Relaxed structures from a DFT study of the aqueous cleavage of the Zr-N bond of Zr(OH)3-NH2 (a cluster model of the oxidised surface of a nitride of Zr) by H3PO4; 3 further explicit waters

They can include metastable forms and fragments. Learned potentials proposed many of the starting structures.

An intermediate (14 H, 1 N, 10 O, 1 P and 1 Zr atoms, singlet), relaxed in B3LYP-D4 in a continuum of water:
27
pbc="F F F"
O 1.49 -1.629 1.773
Zr 0.267 -0.516 0.585
O -1.46 -1.515 0.912
O 0.234 0.468 2.676
N 0.89 -2.223 -0.911
O -2.503 1.476 -1.37
P -0.946 1.504 -1.066
O -0.378 2.693 -1.78
O -0.319 0.129 -1.444
O -0.713 1.468 0.472
O 2.289 2.709 -1.427
O 2.219 0.511 0.024
O -3.686 -0.556 -0.209
H 2.075 -2.33 1.454
H -2.898 -0.987 0.226
H 0.362 -0.096 3.455
H 1.818 -2.048 -1.308
H 0.241 -2.272 -1.7
H -2.991 0.696 -0.947
H -0.49 1.084 2.878
H -4.009 -1.202 -0.856
H 2.537 3.492 -0.91
H 1.311 2.801 -1.591
H 2.3 1.364 -0.506
H 2.99 0.444 0.606
H -1.553 -2.309 1.456
H 0.924 -3.155 -0.488

The products' complex (14 H, 1 N, 10 O, 1 P and 1 Zr atoms, singlet), relaxed in B3LYP-D4 in a continuum of water:
27
pbc="F F F"
O -1.591 -0.137 2.685
Zr -0.025 -0.446 1.473
O 0.933 -1.837 2.573
O 1.111 1.158 2.027
N 1.246 3.278 0.282
O 0.354 -0.257 -2.337
P -0.477 0.865 -1.733
O 0.019 2.269 -1.972
O -1.934 0.685 -2.418
O -0.685 0.61 -0.214
O -1.291 -2.153 0.541
O 1.496 -1.156 -0.127
O -0.882 -2.644 -2.033
H -2.454 -0.573 2.687
H 1.665 -2.417 2.326
H 1.228 2.496 0.994
H 0.743 4.092 0.649
H 2.215 3.549 0.09
H -0.449 -1.781 -2.267
H 1.784 1.117 2.721
H -2.56 1.391 -2.187
H -1.17 -2.376 -0.43
H -1.297 -2.996 1.02
H 1.738 -2.094 -0.138
H 1.197 -0.913 -1.051
H -1.698 -2.673 -2.555
H 0.786 2.944 -0.607
